DFT results

Q: What does PBEsol ΔSCF on r²SCAN+rVV10 geometries give for a surface Hf atom (bonded to 6 O; 1.2 Å below the surface's top heavy atom; one of 4 alike) of hydroxylated monoclinic HfO2(001) surface (7.6 bridging OH/nm²) (remark: its lab check passed, but had no case like this; its calibration, in a metal, may not carry over; less sure for a transition metal in a compound)?
A: The EB(Hf 4f7/2) (E_vac = 0, calibrated to one experimental line) is 21.02 eV.